First-principles data

Formula, Space group, Method, Electron λ_mfp(300 K) [nm]
Cu2ScSi2, I4/mmm, "phonons alone in PBEsol, at 300 K", 19.3
SnMgLi2, Fm-3m, "phonons alone in PBEsol, at 300 K", 11.9